First-principles data

compound	system	method	remark	result
bare Si(100), with buckled dimers (p(2×2))	C atom (bonded to 2 H and 2 C; 3.0 Å above the adsorbate-free surface's top heavy atom) of intact adsorbed BuSH, coverage 0.85 per nm²	r2SCAN+rVV10	-	shortest C-H bond distance 1.09 Å; largest bonded C–H distance 1.10 Å; shortest C–C bond 1.52 Å; longest C–C bond length 1.53 Å
reaction Rh(acac)3* → Rh(CH3C(O)CHC(CH2)O)(acac)2* + H* on Rh(111) precovered with 0.6 acac per nm²	1.57 nm² cell, acac: acetylacetonate	harmonic transition-state theory on optB88-vdW//rev-vdW-DF2	the same calculation in rev-vdW-DF2 missed its lab check on clean surfaces' barriers; may be too fast, as any rise to the separated fragments isn't counted	200 °C forward rate constant, log10(k/s⁻¹) 9.0; 300 °C forward rate constant, log10(k/s⁻¹) 9.7; 400 °C forward rate constant, log10(k/s⁻¹) 10.2
the reaction Al(Me-amd)(C2H5)2* → Al(C2H5)2* + Me-amd* on Al/Ir-terminated IrAl(110)	Me-amd: N,N'-dimethylacetamidinate	harmonic transition-state theory on optB88-vdW//rev-vdW-DF2	the same calculation in rev-vdW-DF2 missed its lab check on barriers	200 °C forward rate constant, log10(k/s⁻¹) 11.7; 300 °C forward rate constant, log10(k/s⁻¹) 12.1; 400 °C forward rate constant, log10(k/s⁻¹) 12.3; log10 of the site-normalized backward rate constant in s⁻¹ at unit coverages, 300 °C 12.2; log10 of the reactive sticking coefficient at 300 °C 0.0
a vacancy of Se beside a vacancy of Se in the same plane in free-standing monolayer 1T-SnSe2	-	rev-vdW-DF2	depends on the cell's size; a carrier spreads over the cell; not checked against measurements	E^f[X^0] with μ_Se fixed at bulk elemental Se 1.51 eV; formation energy in charge state 0 with the chemical potentials at the Sn-rich limit 0.70 eV; formation energy in charge state 0 with the chemical potentials at the Se-rich limit 1.51 eV